DFT results

the Ni(111)/CdF2(110) interface was studied in r2SCAN+rVV10, where its spacing equals 2.15 Å.